DFT results

r²SCAN+rVV10//rev-vdW-DF2 predicts that CoH(PF3)(a) → Co(PF3)(a) + H(a) on the Co(0001) facet (remark: this method puts whole depositions too far uphill; a ligand is bound by another atom than usual; a bond is so stretched that an adsorbate may be little more than its pieces) has an energy of reaction with all species adsorbed separately of -0.19 eV.